Calculated properties

Formula, Space group, Case, Theory, Mean density of states in a window of roughly ±0.4 eV centred on EF [states/eV per atom]
Ti4O5, I4/m, -, OFR2, 0.486
TaNbCN, P6_3mc, "neutral niobium on the tantalum site (Nb_Ta), simulation box of 32 atoms", TM, 0.314
Cr, Pm-3n, "vanadium on a lattice site (14-fold site), 1 in every 32 substituted", rev-vdW-DF2, 0.837
Zr6PtSb2, P31m, -, PBEsol, 0.728
CaY3Zr2N6, C2/m, "neutral vacancy on the nitrogen sublattice (V_N) (next to 2 Ca, 3 Y and 1 Zr), simulation box of 36 atoms", HSE03, 0.172
ScHf2Pt2, P4/mbm, "titanium incorporated on the scandium sublattice (Ti_Sc), 1 in every 6 substituted", SG4, 0.935
Pt5CdP, P4/mmm, "gallium incorporated on the cadmium sublattice (Ga_Cd), 1 in every 4 substituted", r2SCAN+D3(BJ)-ATM, 0.352
WCrMn4, F-43m, "nickel incorporated on the chromium sublattice (Ni_Cr), 1 in every 4 substituted", SOGGA11, 1.455